Computed values

| formula | theory | interfacial work of separation [J/m²] | shortest nearest-neighbor distance across the interface [Å] | interface dipole [eV] |
|---|---|---|---|---|
| cubic potassium magnesium fluoride (100)/orthorhombic Bi<sub>2</sub>TeO<sub>5</sub>(100) interface | r²SCAN+rVV10 | 0.770 | 2.18 | 0.581 |
| monoclinic bismuth oxide (010)/orthorhombic BiGaO<sub>3</sub>(001) interface | r²SCAN+rVV10 | 0.551 | 1.86 | -0.977 |